DFT results

With DFT-PBEsol, we obtain for AlGa2P2Sb (Cm) (remark: doubtful) a reciprocal of the direction-averaged inverse hole effective mass of 0.184 mₑ.

Calculations on KRbTeSe (P3m1) with DFT-PBEsol (remark: doubtful: the gap is so narrow that the bands may be inverted) yield a reciprocal of the direction-averaged inverse hole effective mass of 1.155 mₑ.

Calculations on ordered Cs3TeSe0.5S0.5 (P3) with optB86b-vdW yield a reciprocal of the direction-averaged inverse hole effective mass of 1.351 mₑ.

With DFT-r2SCAN, we obtain for Mg2HgZnTe3Se (Pm) a reciprocal of the direction-averaged inverse hole effective mass of 0.582 mₑ, a max. Γ phonon freq. (computed cell) of 267.7 cm^-1 and an energy relative to the composition-weighted average of Mg2HgZnTe4 and Mg2HgZnSe4 in their Pmm2 forms of 9.473 meV/atom.

With AM05, we obtain for HgTa2O6 (Imm2) a reciprocal of the direction-averaged inverse hole effective mass of 2.228 mₑ.

Calculations on Bi2Ag2SeSF4 (Amm2) with DFT-r2SCAN (remark: doubtful) yield a reciprocal of the direction-averaged inverse hole effective mass of 1.511 mₑ.

With optPBE-vdW, we obtain for BeMg3S4 (R-3m) (remark: doubtful) a reciprocal of the direction-averaged inverse hole effective mass of 0.589 mₑ.

Calculations on ordered Ba0.2Sr0.8Te (C2/m) with DFT-r2SCAN yield a reciprocal of the direction-averaged inverse hole effective mass of 0.394 mₑ, a shear modulus (VRH average) of 21.24 GPa, a VRH Young's modulus of 52.71 GPa, a max. Γ phonon freq. (computed cell) of 133.8 cm^-1, a Voigt-Reuss-Hill Poisson ratio ν_VRH of 0.241 and a longitudinal sound velocity vl (polycrystalline) of 3.600 km s⁻¹.

Calculations on Al6AsSb5 (P3m1) with DFT (LDA) yield a reciprocal of the direction-averaged inverse hole effective mass of 0.186 mₑ.

With r2SCAN+D3(BJ), we obtain for ordered AlAs0.8Sb0.2 (Imm2) a reciprocal of the direction-averaged inverse hole effective mass of 0.341 mₑ.

Calculations on ZnCaBaTe3 (Cmcm) with vdW-DF-cx yield a reciprocal of the direction-averaged inverse hole effective mass of 0.339 mₑ.

Calculations on Bi3AsS3Te3 (Pm) with MS-B86bl yield a reciprocal of the direction-averaged inverse hole effective mass of 0.231 mₑ.

Calculations on K2BaS2 (I4/mmm) with DFT-r2SCAN yield a reciprocal of the direction-averaged inverse hole effective mass of 7.143 mₑ.

Calculations on Cs2Rb3H5 (C2/m) with DFT-PBEsol (remark: doubtful) yield a reciprocal of the direction-averaged inverse hole effective mass of 0.991 mₑ.

Calculations on GdSH (P63/mmc) with LDA+U+SOC yield a reciprocal of the direction-averaged inverse hole effective mass of 0.158 mₑ, a largest atomic spin magnetic moment of 6.825 μB and a largest absolute orbital contribution to an atom's magnetic moment of 0.012 μB.

With DFT-PBEsol, we obtain for AlTlZnS4 (I-4) (remark: doubtful) a reciprocal of the direction-averaged inverse hole effective mass of 0.381 mₑ.

With AM05, we obtain for rock-salt SrO (Fm-3m) (at 16 GPa) (remark: doubtful) a reciprocal of the direction-averaged inverse hole effective mass of 0.923 mₑ.

With DFT-r2SCAN, we obtain for InScAlN3 (C2/m) (remark: doubtful) a reciprocal of the direction-averaged inverse hole effective mass of 0.732 mₑ.

Calculations on Mn3HgS2Te2 (Cm) with HISS yield a reciprocal of the direction-averaged inverse hole effective mass of 0.308 mₑ and a largest atomic spin magnetic moment of 4.608 μB.

Calculations on SnZn4Se5 (Imm2) with DFT (LDA) yield a reciprocal of the direction-averaged inverse hole effective mass of 1.122 mₑ.

Calculations on Hg3Mg5S5Se3 (P3m1) with DFT-r2SCAN yield a reciprocal of the direction-averaged inverse hole effective mass of 0.353 mₑ.

Calculations on I2BrF (C2/m) with BEEF-vdW (remark: doubtful) yield a reciprocal of the direction-averaged inverse hole effective mass of 2.591 mₑ.

Calculations on ordered Mg0.25Zn0.75Se0.5Te0.5 (Cm) with MS0 yield a reciprocal of the direction-averaged inverse hole effective mass of 0.281 mₑ.

With MVS, we obtain for KBaSb (P4/nmm) (remark: doubtful) a reciprocal of the direction-averaged inverse hole effective mass of 1.232 mₑ.

Calculations on AgMg2GaS4 (I-42m) with DFT-HSE06 yield a reciprocal of the direction-averaged inverse hole effective mass of 1.913 mₑ.

With rVV10, we obtain for ordered W0.5Mo0.5Te1.25Se0.75 (Pm) a reciprocal of the direction-averaged inverse hole effective mass of 1.405 mₑ, a shear modulus (VRH average) of 26.02 GPa, a VRH Young's modulus of 64.92 GPa, a max. Γ phonon freq. (computed cell) of 299.6 cm^-1, an energy relative to the composition-weighted average of WMoSe4 and WMoTe4 in their P-6m2 forms of 18.14 meV/atom and a Voigt-Reuss-Hill Poisson ratio ν_VRH of 0.247.

With r2SCAN+D3(BJ), we obtain for BiSb3S4Te2 (Pm) a reciprocal of the direction-averaged inverse hole effective mass of 0.491 mₑ, a shear modulus (VRH average) of 15.86 GPa, a VRH Young's modulus of 39.71 GPa, a max. Γ phonon freq. (computed cell) of 281.5 cm^-1 and a Voigt-Reuss-Hill Poisson ratio ν_VRH of 0.252.

Calculations on CdBeSSe (Pmm2) with DFT-r2SCAN yield a reciprocal of the direction-averaged inverse hole effective mass of 0.403 mₑ.

With DFT-PBEsol, we obtain for ZnY2O4 (Fd-3m) a reciprocal of the direction-averaged inverse hole effective mass of 1.023 mₑ, a shear modulus (VRH average) of 63.28 GPa, a VRH Young's modulus of 163.2 GPa, an elastic stiffness constant C11 of 206.8 GPa and an elastic stiffness constant C12 of 90.58 GPa.

Calculations on MgZn2Se3 (P3m1) with DFT-PBEsol yield a reciprocal of the direction-averaged inverse hole effective mass of 0.282 mₑ, a shear modulus (VRH average) of 22.07 GPa, a VRH Young's modulus of 58.86 GPa, an elastic stiffness constant C11 of 95.06 GPa and an elastic stiffness constant C12 of 42.99 GPa.

With AM05, we obtain for BeCsCl3 (C2/m) (remark: doubtful) a reciprocal of the direction-averaged inverse hole effective mass of 4.588 mₑ.

Calculations on PbGe3O8 (Cmmm) with r2SCAN+rVV10 yield a reciprocal of the direction-averaged inverse hole effective mass of 1.475 mₑ.